Simulation summary

DFT-PBEsol run on KNa3Ba2Sn2O8 in P1, No. 1 finished: average distance from Na to its 5 nearest neighbors = 2.456 Å